DFT results

Task: estimate the DFT (r2SCAN) result for an O atom (bonded to 1 In, 1 Ga and 2 Zn; 3.96 Å from the defect) at an O vacancy holding one H (charge +1; as H on metal; the missing O was bonded to 1 In, 1 Ga and 2 Zn; nearest metals Zn at 2.1 Å, Ga at 2.1 Å, In at 2.1 Å, Zn at 2.3 Å and Zn at 3.3 Å) in InGaZnO4 in the amorphous phase (remark: not checked against measurements; a learned potential made the glass; without the cell's charged background, about 0.2 eV higher per unit of positive charge; with the core hole its sign may differ).
Answer: initial-state O 1s binding-energy shift (relative to its element's mean in the defect-free film) -0.27 eV and initial-state O 1s binding-energy shift (relative to the same atom without the defect) 0.00 eV